DFT results

CsInF4·2H2O [C2/c] by r2SCAN => first-order pressure coefficient of the electronic gap 61.8 meV/GPa, calculated volume deformation potential of the band gap a$_V$ -1.47 eV, calculated slope of the minimum direct gap vs. ln(V/V$_0$) -1.63 eV, bulk modulus 23.8 GPa
hexagonal Hf$_3$Ir$_2$CuAl$_3$ [P$\bar{6}$2m] by r2SCAN => density of states at the Fermi level 0.22 per eV per atom
monoclinic NaTlGaI$_3$ [P2$_1$/m] by r2SCAN+rVV10 => electric field gradient (EFG) V$_{zz}$ at sodium nuclei -0.132 ×10²¹ V/m², EFG asymmetry (Na) 0.52, absolute value of eQV_zz/h at the sodium nucleus 0.333 MHz, highest nuclear quadrupole resonance frequency of sodium 0.174 MHz, electric field gradient (EFG) V$_{zz}$ at thallium nuclei 7.06 ×10²¹ V/m², EFG asymmetry (Tl) 0.98
Na6CdO4 [P42/nmc] by HSE06 => calculated minimum vertical gap between the valence and conduction bands 2.85 eV, calculated energy gap including spin-orbit interaction 2.83 eV
monoclinic Li$_6$SeBr$_2$Cl$_2$ [C2/m] by r2SCAN => electron m* at 4° relative to [101] 0.46 m_0, electron effective mass along b 0.48 m_0, electron effective mass along [10$\bar{1}$] 0.51 m_0
orthorhombic La$_4$Rh$_8$P$_9$ [Cmcm] by r2SCAN => density of states at the Fermi level 0.40 per eV per atom
tetragonal CaRh$_2$GaGe [I4mm] by r2SCAN => Bader volume averaged over Ca sites 13.7 Å3, Bader volume averaged over Rh sites 20.5 Å3, Bader volume averaged over Ga sites 16.7 Å3, Bader volume averaged over Ge sites 18.6 Å3
orthorhombic NaMnBrCl$_2$ [Cmcm] by r2SCAN+U => ΔE$_{hull}$ 32 meV per atom, ρ$_{calc}$ 3.27 g/cm³
CsSmMo2O8 [P-3m1] by r2SCAN shifted to the HSE06 gap (remark: 4f levels left out) => threshold energy for direct absorption of 1 per micrometer 5.64 eV, calculated absorption threshold measured from the band-gap energy 0.08 eV, threshold energy for direct absorption of 10 per micrometer 5.78 eV, absorption coefficient at 589 nm from direct transitions 0.00 per μm, ideal PCE at 0.5 μm absorber thickness (direct transitions only) 0.0 %
orthorhombic LaIrGe$_2$ [Cmcm] by r2SCAN => formation energy -0.9 eV per atom
CePd2In [P63/mmc, no. 194] by r2SCAN => cerium 5d density of states at the Fermi energy per eV per cerium atom 0.62, cerium 4f density of states at the Fermi energy per eV per cerium atom 0.96, palladium 4d density of states at the Fermi energy per eV per palladium atom 0.16, indium 5s density of states at the Fermi energy per eV per indium atom 0.039, indium 5p density of states at the Fermi energy per eV per indium atom 0.69
rhombohedral Nd$_6$IrO$_{12}$ [R$\bar{3}$] by r2SCAN => formation energy -3.1 eV per atom